Computed values

ZrRu$_{3}$C (#221), Ti substituting for Zr (Ti$_{\mathrm{Zr}}$), 1 out of 8 | r2SCAN+D3(BJ) | substitution energy: 0.7 eV
FeZrF$_{6}$ (#225), neutral Zr vacancy defect (Vac$_{\mathrm{Zr}}$), supercell size: 32 atoms | DFT-r2SCAN | mean outward shift of the defect site's first shell of neighbours: 0.275 Å | largest shift of a host atom: 0.275 Å
FeCoNi3 (Cmcm), (001) surface, 5.2 Å film | DFT-PBEsol | work function: 4.9 eV
SrCa$_{2}$Zn$_{2}$ (#12), Ba substituting for Sr (Ba$_{\mathrm{Sr}}$), 1 out of 5 | DFT-HSE06 | density of states within about 0.4 eV of the Fermi level: 0.698 states/eV per atom
AuCu2NiSn2 (C2/m) | DFT-HSE06 | calculated band gap: 0.0 eV
CaCu$_{3}$Se$_{3}$ (#148), Pb substituting for Ca (Pb$_{\mathrm{Ca}}$), 1 out of 4 | PET-OMat-S (machine-learned potential) | substitution energy: 3.0 eV
In$_{3}$Ga$_{2}$AlAs$_{6}$ (#25), neutral Ga vacancy defect (Vac$_{\mathrm{Ga}}$), relative to the pure elements, supercell of 24 atoms | r2SCAN+SOC (remark: doubtful: it includes the strain energy of another functional's geometry) | formation energy: 3.7 eV
Y$_{6}$CoBi$_{2}$ (#189) | DFT-r2SCAN | lattice constant a: 8.370 Å | lattice constant c: 4.131 Å | density: 6.694 g/cm³ | mean distance to the nearest neighbour: 3.091 Å | mean distance from Bi to its 9 nearest neighbours: 3.298 Å
LaAg3Sb2 (P-3m1), (10-10) surface, 8.0 Å film | DFT-r2SCAN | mean distance to the nearest neighbour: 2.800 Å | distance between the film's outermost nuclei: 6.802 Å | shortest distance between two atoms: 2.649 Å
Y$_{2}$GeCl$_{2}$, 2D form | DFT-HSE06 | electron affinity: 3.8 eV
La4PoTe3 (Pm-3m), neutral Po vacancy, 32-atom cell, from the pure elements | r2SCAN+SOC (remark: doubtful: it includes the strain energy of another functional's geometry) | formation energy: 3.4 eV
HfTiNi$_{4}$ (#216), Pt substituting for Ni (Pt$_{\mathrm{Ni}}$), 1 out of 16 | BEEF-vdW | density of states within about 0.4 eV of the Fermi level: 1.163 states/eV per atom
KGeF2Cl (P21/m), (010) surface, 8.8 Å film | DFT-HSE06 | calculated smallest direct gap: 4.788 eV
La$_{2}$AgCu (#31), (010) surface, 22.4 Å slab | DFT-HSE06 | density of states within about 0.2 eV of the Fermi level: 0.626 states/eV per atom
Pd$_{4}$Pt$_{2}$CoAl$_{2}$ (#8) | DFT-PBEsol | density of states within about 0.4 eV of the Fermi level: 0.769 states/eV per atom | spin polarisation near the Fermi level: -46.36 % | largest spin moment on one atom: 1.680 μB | energy of mixing from Pd6CoAl2 and Pt6CoAl2 in the Fmmm structure: -8.063 meV/atom
Ta$_{2}$Nb$_{4}$CN$_{5}$ (#25), Hf substituting for Ta (Hf$_{\mathrm{Ta}}$) (next to 6 N), 1 out of 8 | DFT-PBEsol | substitution energy: -0.2 eV